Computed values

Formula, Symmetry, Case, Functional, Result, measured
GeNb2Te4, "P21/c, No. 14", -, r2SCAN+rVV10, shear modulus μ 26 GPa; modulus of elasticity 64 GPa, -
ZrTi2N, "P63/mmc, No. 194", -, DFT-r2SCAN, magnetic moment 0.0 μB/atom, -
Er2AgAl3, "R-3m, No. 166", -, DFT-r2SCAN, atomic volume 20 Å³/atom, -
half-Heusler ZrPtSn, -, -, DFT-r2SCAN, calculated bandgap energy 1.1 eV, -
ScHf3Si4, "Pmm2, No. 25", -, r2SCAN+rVV10, atomic volume 17 Å³/atom, -
Hf7N8, P-1, -, DFT-r2SCAN, "γ (most stable face and termination, N-rich limit) 1.57 J/m^2; work function of the most stable termination of the lowest-energy surface in the N-rich limit 2.19 eV", -
HfGe2O6, "C2/c, No. 15", -, "HSE06 with spin-orbit coupling where it matters, over all directions", electron effective mass m* 0.54 m₀, -
A15 Nb3In, -, -, DFT-r2SCAN, theoretical density 8.75 g cm⁻³; decomposition energy (negative if stable) 33 meV atom⁻¹; cohesion energy 5.48 eV/atom; density of states at the Fermi level 1.62 per eV per atom, -
ordered Mg0.5Cd0.5SiP2, "I-4, No. 82", B-on-Si substitution, "the study of a defect (r2SCAN, along one configuration coordinate)", defect Huang-Rhys factor S 3.2; width of the acceptor-related luminescence band at room temperature 0.22 eV, -
rock-salt baria, "Fm-3m, No. 225", -, DFT-PBEsol, formation energy -2.6 eV/atom, "formation enthalpy -558 kJ/mol, or -2.89 eV/atom (298 K)"
MgZn3Se4, I-42m, (110) surface, DFT-r2SCAN, surface formation energy 0.5 J/m^2, -
Zn4Se3S, R3m, interstitial Cl, "the study of a defect (r2SCAN, against HSE06's band edges, with one trapped carrier's self-interaction removed)", "mid-gap defect formation energy in the most favourable chemical-potential limit 2.88 eV; formation energy of the interstitial with the Fermi level at midgap, referenced to the pure element 1.66 eV", -